{"compound": "BaNb₂O₆", "space_group": "R3m", "method": "TASK", "calculated difference between the minimum direct gap and the fundamental gap with the TASK functional [eV]": 0.00}
{"compound": "HgGa2Si6Se2", "space_group": "P-3m1", "method": "TASK", "calculated difference between the minimum direct gap and the fundamental gap with the TASK functional [eV]": 0.53}
{"compound": "GaAl₂Si₂As₃", "space_group": "P6₃mc", "method": "TASK", "calculated difference between the minimum direct gap and the fundamental gap with the TASK functional [eV]": 0.38}
{"compound": "ScBr₃", "space_group": "R3̄", "method": "TASK", "calculated difference between the minimum direct gap and the fundamental gap with the TASK functional [eV]": 0.16}